DFT results

YGaO3 (C2/m); MACE-MPA-0 (machine-learned potential); formation energy: -2.87 eV/atom
hexagonal GeSb2Te4 (R-3m); MACE-MPA-0 (machine-learned potential) (remark: doubtful: it includes the strain energy of another functional's geometry); formation energy: -0.02 eV/atom; vs observed: formation enthalpy = -79.14 kJ/mol (layered tetradymite-like, 298 K, silver-saturated, extrapolated from 455-505 K, EMF of galvanic cells)
InGaAsP (P3m1); GGA-PBE; formation energy: -0.28 eV/atom
PbGe5C2 (P3m1); r²SCAN (remark: doubtful: it includes the strain energy of another functional's geometry); formation energy: 1.16 eV/atom